According to PBEsol, ZrMnO4 [P2_1/c, monoclinic] (at the lattice parameters of TiMnO4) has a computed energy gap of 0.6 eV.